{"compound": "AlBAs2", "space_group": "R3m", "system": "neutral V_As center (next to 1 Al and 3 B), 28-atom cell, from the pure elements", "method": "MS2", "remark": "doubtful: it includes the strain energy of another functional's geometry", "formation energy [eV]": 4.23}
{"compound": "LaH2F", "space_group": "P6/mmm", "system": "(11-20) surface, 4.1 Å film", "method": "DFT (PBEsol)", "E_vac − E_VBM [eV]": 4.82}
{"compound": "ordered Hf0.5Ti0.5Se2", "space_group": "P-3m1", "system": "S_Se center (next to 3 Ti), 1 in 16", "method": "DFT-LDA", "remark": "doubtful: the average over energy may be far from the value at the Fermi level itself, and can even change the other way", "density of states within about 0.4 eV of the Fermi energy [states/eV per atom]": 0.241}
{"compound": "Pd3PtGe2Si2", "space_group": "Pm", "method": "DFT (PBEsol)", "density [g/cm³]": 9.725, "avg. NN distance rNN [Å]": 2.453, "a-axis lattice constant [Å]": 5.632, "b-axis length [Å]": 3.554, "cell parameter along the c axis [Å]": 6.106, "angle between the a and c axes of the conventional cell [°]": 90.21}
{"compound": "LiInTe2", "space_group": "P3m1", "system": "(11-20) surface, 4.5 Å film", "method": "DFT-LDA", "electron affinity χ [eV]": 3.73}
{"compound": "alpha-V2O5", "space_group": "Pmmn", "system": "(010) surface, 5.8 Å film", "method": "DFT-LDA", "E_vac − E_VBM [eV]": 6.89}
{"compound": "laitakarite (Bi4Se3)", "space_group": "R-3m", "system": "N_Se center (3-fold site), 1 in 12", "method": "PBE+D3(BJ)", "a-axis lattice constant [Å]": 4.192, "cell parameter along the c axis [Å]": 40.05, "mean distance between the dopant and its 3 nearest neighbours [Å]": 2.291, "volume change per atom [%]": -2.449}
{"compound": "FeNi2ZnAl2", "space_group": "Pm", "method": "MACE-MPA-0 (machine-learned potential)", "formation enthalpy [eV atom⁻¹]": -0.40}
{"compound": "Ti2N2O", "space_group": "Cmc2_1", "system": "neutral N_i center, 30-atom cell, from the pure elements", "method": "r2SCAN meta-GGA", "remark": "doubtful: it includes the strain energy of another functional's geometry", "formation energy [eV]": 2.43}
{"compound": "ordered Cd0.8Hg0.2Te0.2Se0.8", "space_group": "Cm", "method": "r2SCAN meta-GGA", "hole effective mass (harmonic mean over directions) [m_e]": 0.174, "energy relative to the composition-weighted average of Cd4HgTe5 and Cd4HgSe5 in their Imm2 forms [meV/atom]": 11.90}
{"compound": "Si2CGe", "space_group": "P3m1", "system": "(11-20) surface, 3.5 Å film", "method": "PBEsol+D3(BJ)", "remark": "doubtful: it includes the strain energy of another functional's geometry", "surface energy γ [J/m²]": 0.74}
{"compound": "β-iron monoboride", "system": "(001) surface, 5.9 Å film", "observed": "FeB (Pnma): work function = 3.6 eV", "method": "DFT (PBE)", "WF [eV]": 4.70}
{"compound": "Bi2O2Se", "space_group": "I4/mmm", "system": "(101) surface, 7.4 Å film", "method": "PET-OMAD-S (machine-learned potential)", "surface energy γ [J/m²]": 0.49}
{"compound": "MoP", "space_group": "P-6m2", "system": "(11-20) surface, 8.0 Å film", "method": "r2SCAN meta-GGA", "surface energy γ [J/m²]": 2.62}
{"compound": "TiWMoNi", "space_group": "F-43m", "method": "DFT (PBE)", "formation enthalpy [eV atom⁻¹]": -0.05}
{"compound": "fcc lanthanum trihydride", "system": "(110) surface, 5.9 Å film", "method": "PET-OMAD-S (machine-learned potential)", "surface energy γ [J/m²]": 0.03}
{"compound": "LaSi2TaO8", "space_group": "I-4m2", "method": "r²SCAN+D3(BJ)-ATM", "bulk modulus K [GPa]": 202}
{"compound": "TiTaO4", "space_group": "Cmmm", "system": "(010) surface, 6.7 Å film", "method": "SevenNet-l3i5 (machine-learned potential)", "surface energy γ [J/m²]": 0.52}
{"compound": "ordered Mg2Ge0.5Sn0.5O4", "space_group": "P3m1", "method": "PBEsol+D3(BJ)", "computed widest DOS gap near the Fermi level EF [eV]": 2.509, "computed E_LUMO − E_HOMO [eV]": 2.509}
{"compound": "BaBiO2Br", "space_group": "I4mm", "system": "(100) surface, 8.1 Å film", "method": "DFT (PBE)", "computed energy band gap [eV]": 2.12}
{"compound": "WSiC2", "space_group": "R3m", "system": "(11-20) surface, 4.6 Å film", "method": "WC", "density of states within about 0.2 eV of the Fermi energy [states/eV per atom]": 0.432}
{"compound": "titanium orthosilicate (TiSiO4)", "space_group": "Cmmm", "system": "(100) surface, 9.4 Å film", "method": "DFT (PBEsol)", "E_vac − E_VBM [eV]": 7.54}
{"compound": "TaSnSe4", "space_group": "P2/m", "system": "2D slab, 2 layers", "method": "PBE+D3(BJ)", "cleavage energy Ecl [J/m²]": 0.44}
{"compound": "Sn2Si5", "space_group": "R3m", "system": "Sb_Sn center (site 1 of 4), 1 in 12", "method": "rVV10", "remark": "doubtful: it includes the strain energy of another functional's geometry", "ΔE_sub [eV]": 0.61}